First-principles data

Calculations on Zn₂GeO₄ (zinc germanate) (R-3) with r2SCAN+rVV10, averaged at 300 K yield a ⟨m_h*⟩ of 5.68 m_e.